DFT results

Task: estimate the DFT (PBEsol) result for Co2 Ni1 Si5 Ti1 (#44).
Answer: DOS near EF (about ±0.4 eV) 0.390 states/eV per atom

Task: estimate the PBE+D3 result for Sn substituting for Al in AlZn (P-6m2) (1 in 18) (remark: doubtful).
Answer: DOS near EF (about ±0.4 eV) 0.317 states/eV per atom

Task: estimate the r2SCAN+rVV10 result for a neutral missing iron atom in Fe1 Ni1 (#166) (32-atom supercell).
Answer: DOS near EF (about ±0.4 eV) 0.877 states/eV per atom, spin polarisation in the vicinity of the Fermi level -69.53 %, total magnetization of the cell 53.36 μ_B and largest on-site spin moment 2.861 μ_B

Task: estimate the DFT (PBEsol) result for Ni substituting for Si in LaRu2Si2 (I4/mmm) (1 in 10).
Answer: DOS near EF (about ±0.4 eV) 0.607 states/eV per atom

Task: estimate the DFT (PBEsol) result for Al2 C1 O1 Zr4 (#164).
Answer: DOS near EF (about ±0.4 eV) 0.454 states/eV per atom

Task: estimate the WC result for zinc at the aluminum position (next to 6 Al and 8 Ru) in Al3 Ru2 (#139) (site fraction 1/15).
Answer: DOS near EF (about ±0.4 eV) 0.342 states/eV per atom

Q: What does optB88-vdW give for Ga1 In1 Te2 (#166)?
A: The DOS near EF (about ±0.4 eV) is 0.375 states/eV per atom.

Task: estimate the DFT (PBEsol) result for As3 B2 In4 P3 (#8).
Answer: DOS near EF (about ±0.4 eV) 0.053 states/eV per atom

Q: What does SCAN give for substitutional hafnium in hcp Zr (dopant: Hf, 6.25%)?
A: The DOS near EF (about ±0.4 eV) is 0.985 states/eV per atom.

Q: What does DFT-LDA give for a neutral Co interstitial in CoCuSi4 (R-3m) (24-atom cell)?
A: The DOS near EF (about ±0.4 eV) is 0.282 states/eV per atom.

Q: What does LAK give for silver at the gold position in Au2 Ca1 Cd1 (#225) (site fraction 1/16)?
A: The DOS near EF (about ±0.4 eV) is 0.356 states/eV per atom.

Task: estimate the DFT (PBE) result for Bi2 Rb2 S1 Sc2 (#139).
Answer: DOS near EF (about ±0.4 eV) 0.286 states/eV per atom